{"compound": "free-standing (111) slab of polar orthorhombic (Pca21) Hf0.5Zr0.5O2 with 10 cation layers", "system": "1 × (F⁻ adsorbate on the positive side, substitutional F at an O site on the negative side) per 45 Å² cell, Hf and Zr occupying alternate planes, polar along c", "method": "r²SCAN+rVV10", "remark": "not checked against measurements", "effective coordination number CN_eff for cation plane 7, starting from the surface with positive polarization charge": 6.8, "effective coordination number CN_eff for cation plane 8, starting from the surface with positive polarization charge": 6.8, "effective coordination number CN_eff for cation plane 9, starting from the surface with positive polarization charge": 6.8, "effective coordination number CN_eff for cation plane 10, starting from the surface with positive polarization charge": 5.9}